crystal & space group & case & experiment & theory & remark & result \\
\hline
zinc-blende BeS & F-43m & +2% biaxial strain in the (110) plane, other dimensions held & - & OFR2 & - & total energy per atom referenced to zero strain 7.851 meV per atom; average in-plane stress (tensile positive) 4.365 GPa \\
Na2S3 & Fdd2 & - & - & PBEsol & - & mean clamped-ion dielectric constant 3.860; isotropically averaged refractive index n(λ → ∞) 1.965 \\
RuMo$_{3}$C$_{2}$N$_{2}$ & P$\bar{3}$m1 & - & - & MACE-MPA-0 (machine-learned potential) & - & frequency of the lowest Γ-point optical mode (negative values denote imaginary frequencies) 84.87 1/cm \\
SnSiP2 & I-42d & - & - & vdW-DF & - & formation enthalpy 0.03 eV atom⁻¹ \\
BTe & R$\bar{3}$m & - & - & rev-vdW-DF2 & - & calculated minimum direct band gap 2.365 eV \\
AlCo2Ni & P4/mmm & - & - & HISS & doubtful: it relaxed to a cell whose proportions differ from the given one's by over 8% & density of states within about 0.4 eV of the Fermi energy 0.210 states/eV per atom; spin polarisation of the electronic states near the Fermi level -4.20 %; largest atomic spin magnetic moment 1.827 Bohr magnetons \\
rhombohedral BiAlO$_{3}$ & R3c & - & - & r2SCAN & without LO-TO splitting & highest Γ-point phonon frequency 743 1/cm \\
GeSi2 & P-3m1 & +0.5% biaxial strain in the (0001) plane & - & GW (G₀W₀@HSE06) & - & calculated minimum direct band gap 2.036 eV \\
SrH$_{2}$CaO$_{2}$BrCl & Cm & - & - & evGW0@r²SCAN & - & calculated band gap 7.61 eV \\
CsKLi$_{2}$Te$_{2}$ & P4mm & - & - & TASK & - & calculated band gap 4.55 eV \\
SrMgO$_{2}$ & I4$_{1}$/amd & - & - & SOGGA11 & - & calculated band gap 3.35 eV \\
CrAu4 & C2/m & +3% biaxial strain in the (001) plane & - & HSE06 & - & total magnetic moment per atom 0.00 μ_B/atom \\
Ta2NbW3C3 & P3m1 & - & - & LDA & - & formation enthalpy -0.39 eV atom⁻¹ \\
rhombohedral Bi2Te3 & R-3m & +3% uniaxial strain along [11-20] & - & SevenNet-l3i5+D3(BJ) (machine-learned potential) & - & total energy per atom referenced to zero strain 2.941 meV per atom; uniaxial tensile stress (negative in compression) 0.933 GPa \\
BaSrMnTeO$_{6}$ & F$\bar{4}$3m & - & - & r2SCAN & not the ground state & formation enthalpy -2.31 eV atom⁻¹ \\
Hf$_{2}$IrSi$_{2}$ & Immm & - & - & r2SCAN & - & density of states within about 0.2 eV of the Fermi energy 0.500 states/eV per atom \\
zinc-blende SrO & F-43m & - & SrO (NaCl structure, Fm-3m): smallest direct gap 5.79 eV (2 K, at X) & HSE06 & - & calculated minimum direct band gap 4.755 eV \\
LaHfNbO6 & P-31c & -1% biaxial strain in the (0001) plane & - & r²SCAN+D3(BJ)-ATM & - & V/N 14.1 Å3/atom \\
Al$_{3}$NPAs & Imm2 & at p = 10 GPa & - & r²SCAN-L & - & V/N 15.7 Å3/atom \\
BaAg$_{2}$Ga & R$\bar{3}$m & - & - & HSE06 & - & calculated band gap 0.00 eV \\
Ga2Al4N5As & Cm & - & - & LAK & - & density of states within about 0.4 eV of the Fermi energy 0.025 states/eV per atom \\
Cd$_{4}$Hg$_{2}$S$_{3}$Te$_{2}$Se & Cm & - & - & PBEsol & - & Voigt–Reuss–Hill shear modulus 14.53 GPa; Hill Young's modulus E$_{H}$ 39.75 GPa; highest Gamma-point phonon wavenumber of the calculated cell 278.2 1/cm; excess enthalpy over a mechanical mixture of Cm Cd$_{4}$Hg$_{2}$S$_{3}$Te$_{3}$ and Cm Cd$_{4}$Hg$_{2}$S$_{3}$Se$_{3}$ 8.379 meV per atom; Poisson's ratio (Voigt–Reuss–Hill average) 0.368; longitudinal sound velocity v$_{l}$ (polycrystalline) 3.337 km s⁻¹ \\
Ta3ZrW2 & P4/mmm & - & - & PET-OMat-S (machine-learned potential) & without LO-TO splitting & highest Γ-point phonon frequency 176 1/cm \\
SrCaS$_{2}$ & P4/mmm & +3% equibiaxial strain in (001), other strain components zero & - & r2SCAN & - & average nearest-neighbor distance 2.944 Å; shortest bond length from Sr to its first coordination sphere 2.944 Å; longest Sr bond length in the first coordination shell 3.034 Å \\